DFT results

Compound & Symmetry & Case & Theory & Remark & Result \\
\hline
BaAl$_{2}$O$_{4}$ & No. 182 & oxygen vacancy defect (v$_{O}$) & r2SCAN, against HSE06's band edges & - & O vacancy donor level below the CBM 2.27 eV; deepest defect level measured from the nearest band edge 2.69 eV \\
Ta$_{3}$Be$_{2}$Si & No. 63 & - & DFT-r2SCAN & - & bulk modulus 210 GPa \\
BaPtAl$_{4}$Si$_{2}$ & No. 123 & - & DFT-r2SCAN & - & calculated energy band gap 0.00 eV \\
Nb$_{2}$Se & No. 129 & - & r2SCAN+rVV10 & - & formation energy -0.63 eV/atom \\
Ca$_{16}$NiS$_{15}$ & No. 229 & neutral sulfur vacancy defect (v$_{S}$) & DFT-r2SCAN & - & M$_{tot}$(with vacancy) − M$_{tot}$(pristine) 0.00 Bohr magnetons \\
Pb$_{9}$Nb$_{5}$Se$_{19}$ & No. 38 & no spin & r2SCAN+rVV10 & - & volume per atom 25.3 A^3/atom \\
K$_{2}$ThTi$_{2}$O$_{7}$ & No. 36 & - & DFT-HSE06 & - & calculated energy band gap 4.28 eV \\
Ti4TaWRe2Cd2 & P4mm & - & r2SCAN+rVV10 & - & formation energy -0.20 eV/atom \\
KBaSnTaO6 & F-43m & - & DFT-HSE06 & - & formation energy -2.51 eV/atom \\
NaRh$_{3}$Ga$_{2}$ & No. 164 & - & DFT-r2SCAN & - & magnetization M 0.00 μB/atom \\
MoO$_{3}$(001) surface & No. 129 & - & DFT-r2SCAN & may be polar & surface energy 2.01 J m-2 \\
GaAlSe3 & Cmc21 & - & DFT-HSE06 & - & calculated energy band gap 2.62 eV \\